## (111)-oriented cubic NiCo3 surface (Pm-3m, No. 221), 6.0 Å film
CHGNet 0.3.0 (machine-learned potential) results
surface energy σ: 1.50 J m-2

## (101)-oriented tetragonal Al2Cu4Y surface (I4/mmm, No. 139), 4.0 Å film
HISS results
remark: doubtful: it includes the strain energy of another functional's geometry
surface energy σ: 1.54 J m-2

## (100)-oriented tetragonal SnZr2Mg surface (I4/mmm, No. 139), 4.3 Å film
r2SCAN+D3(BJ)-ATM+SOC results
surface energy σ: 1.53 J m-2

## PtAg3 (R-3m), (11-20) surface, 8.4 Å film
WC results
remark: doubtful: it includes the strain energy of another functional's geometry
surface energy σ: 1.61 J m-2

## (001)-oriented tetragonal IrBa2O4 surface (I4/mmm, No. 139), 6.6 Å film
r²SCAN results
surface energy σ: 0.49 J m-2

## (010)-oriented monoclinic NiZr2S4 surface (Cm, No. 8), 3.6 Å film
SevenNet-l3i5 (machine-learned potential) results
surface energy σ: 0.55 J m-2

## (11-20)-oriented trigonal Al2NiPd3Zr2 surface (P3m1, No. 156), 4.2 Å film
EAM (force field) results
surface energy σ: 1.28 J m-2

## (11-20)-oriented rhombohedral GaInAg2Y4 surface (R-3m, No. 166), 12.8 Å film
HSE06 results
remark: doubtful: it includes the strain energy of another functional's geometry
surface energy σ: 1.09 J m-2

## (11-20)-oriented rhombohedral AgKF6 surface (R-3m, No. 166), 11.5 Å film
PBEsol results
surface energy σ: 0.06 J m-2

## (010)-oriented monoclinic CdLiRbS2 surface (C2/m, No. 12), 4.2 Å film
PBEsol results
surface energy σ: 0.39 J m-2

## (100)-oriented monoclinic GaInTi4 surface (C2/m, No. 12), 13.5 Å film
HSE06 results
remark: doubtful: it includes the strain energy of another functional's geometry
surface energy σ: 2.48 J m-2

## (110)-oriented monoclinic Co2Mn3 surface (C2/m, No. 12), 8.8 Å film
MEAM (force field) results
surface energy σ: 1.83 J m-2

## (100)-oriented orthorhombic Sn2AuNi surface (Pmmn, No. 59), 7.7 Å film
LDA results
remark: doubtful: it includes the strain energy of another functional's geometry
surface energy σ: 0.88 J m-2

## (110)-oriented tetragonal Ga4NiTi5 surface (P4/mmm, No. 123), 7.8 Å film
MACE-MPA-0 (machine-learned potential) results
surface energy σ: 1.56 J m-2

## Pb5S3Se2 (I4/mmm), (110) surface, 12.0 Å film
MACE-MPA-0 (machine-learned potential) results
surface energy σ: 0.13 J m-2

## (010)-oriented monoclinic PtLa6Se5 surface (C2/m, No. 12), 19.1 Å film
vdW-DF3-opt1 results
remark: doubtful: it includes the strain energy of another functional's geometry
surface energy σ: 1.04 J m-2

## (110)-oriented tetragonal NiCo2Fe3 surface (P4mm, No. 99), 6.9 Å film
PBEsol results
surface energy σ: 2.76 J m-2

## (11-20)-oriented rhombohedral ZnIrSr2 surface (R3m, No. 160), 15.1 Å film
r2SCAN+SOC results
remark: doubtful: it includes the strain energy of another functional's geometry
surface energy σ: 0.75 J m-2

## (100)-oriented tetragonal MnCu2SiS4 surface (I-42m, No. 121), 5.3 Å film
PET-OMat-S (machine-learned potential) results
surface energy σ: 0.42 J m-2

## ZrPtGe (Pnma), (010) surface, 5.9 Å film
PET-OMAD-S (machine-learned potential) results
surface energy σ: 2.06 J m-2

## (110)-oriented tetragonal Al3Co4Fe surface (P4/mmm, No. 123), 6.0 Å film
PET-OMat-S (machine-learned potential) results
surface energy σ: 2.16 J m-2

## (11-20)-oriented rhombohedral GaAcF6 surface (R-3m, No. 166), 7.1 Å film
HSE06 results
surface energy σ: 0.26 J m-2

## (10-10)-oriented trigonal BiSnCu2 surface (P-3m1, No. 164), 3.7 Å film
MACE-MPA-0 (machine-learned potential) results
surface energy σ: 0.43 J m-2

## (001)-oriented monoclinic AuPdBa4 surface (C2/c, No. 15), 9.5 Å film
HSE06 results
remark: doubtful: it includes the strain energy of another functional's geometry
surface energy σ: 0.30 J m-2

## InAl2P2As (Cm), (010) surface, 4.0 Å film
PBEsol results
surface energy σ: 0.68 J m-2

## (010)-oriented orthorhombic MoW2Ta surface (Immm, No. 71), 4.5 Å film
EAM (force field) results
surface energy σ: 2.33 J m-2

## (0001)-oriented hexagonal PuCl3 surface (P63/m, No. 176), 4.2 Å film
PET-OMat-S (machine-learned potential) results
surface energy σ: -0.02 J m-2

## (100)-oriented tetragonal SnAg3Ba surface (I4mm, No. 107), 9.9 Å film
PBEsol results
surface energy σ: 0.76 J m-2

## (110)-oriented cubic NH4At surface (P-43m, No. 215), 12.3 Å film
r²SCAN results
surface energy σ: 0.15 J m-2

## (001)-oriented monoclinic Cu5CoTi6 surface (C2/m, No. 12), 12.6 Å film
PBEsol results
surface energy σ: 1.96 J m-2

## MnIr2Co (I-4m2), (100) surface, 7.3 Å film
PBEsol results
remark: doubtful
surface energy σ: 3.14 J m-2

## (110)-oriented tetragonal Al2YLa surface (P4/mmm, No. 123), 5.2 Å film
PBEsol results
surface energy σ: 1.06 J m-2